* Li2MnCl4 in Fmmm, -1.5% biaxial strain in the (001) plane: GGA-PBE longest Li–neighbour distance in the first coordination sphere 2.661 Å, out-of-plane strain normal to (001) 1.587 %
* Mo3ReS8 in Pmm2, -3% biaxial strain in the (010) plane: PBE+D3(BJ) DOS near EF (about ±0.4 eV) 0.219 states/eV per atom, strain energy Es 25.20 meV/atom, mean in-plane stress σ∥ (positive = tensile) -8.023 GPa
* Bi2Te3 in R-3m, -0.75% biaxial strain in the (0001) plane: optB86b-vdW (remark: doubtful: the gap is so narrow that the bands may be inverted) hole conductivity effective mass (directional harmonic mean) 0.057 m_e; vs experimental value: unstrained Bi2Te3 (R-3m): hole mass 0.21 m_e (300 K)
* Ge2BiGaSe5 in P3m1: DFT-LDA DOS near EF (about ±0.2 eV) 0.309 states/eV per atom
* Co3NiGeSi3 in Pm: GGA-PBEsol DOS near EF (about ±0.2 eV) 0.440 states/eV per atom
* Co3Fe2 in C2/m: GGA-PBEsol formation energy per atom 0.05 eV per atom
* GeSn2C3 in P3m1: rev-vdW-DF2 DOS near EF (about ±0.2 eV) 0.254 states/eV per atom
* thiospinel MgCr2S4, on the lattice of CdCr2S4: r²SCAN lowest zone-centre optic mode frequency (negative when imaginary) 132.3 cm^-1
* HfZr2TiN4 in Pmm2: DFT-LDA DOS near EF (about ±0.2 eV) 0.348 states/eV per atom
* C15 SrPd2: GGA-PBEsol lowest zone-centre optic mode frequency (negative when imaginary) 83.26 cm^-1
* NbAl in R-3m: DFT-LDA computed band gap Eg 0.00 eV
* Ga2Al2SnO8 in C2/m, +2% biaxial strain in the (100) plane, other dimensions held: GGA-PBEsol (remark: doubtful) hole conductivity effective mass (directional harmonic mean) 3.141 m_e
* ReFe2Si in Fm-3m: GGA-PBEsol bulk modulus K 292 GPa
* delta3-MoN, +1% biaxial strain in the (0001) plane: GGA-PBE lattice constant a 5.801 Å, c-axis length 5.626 Å, mass per unit volume 8.910 g/cc, average nearest-neighbor distance 2.151 Å, shortest center-to-vertex distance in the Mo coordination polyhedron 2.137 Å, longest Mo–neighbour distance in the first coordination sphere 2.233 Å; vs experimental value: unstrained MoN (hexagonal): density 9.2 g/cm³ (298 K); unstrained MoN (hexagonal, N superlattice, P63mc): a = 5.725, c = 5.608 Å
* wurtzite MgTe in P63mc, +1% biaxial strain in the (0001) plane: GGA-PBE conduction-band effective mass 0.17 m_e
* ZrSn2PtSe8 in C2/m: PET-OMAD-S (machine-learned potential) isotropic shear modulus μ (Hill approximation) 19.62 GPa, E_Hill 48.43 GPa, Voigt-Reuss-Hill Poisson ratio ν_VRH 0.234, vL (polycrystal) 2.966 km/s, speed of sound (shear waves, polycrystal) 1.747 km/s, Debye temperature (elastic) 197.5 K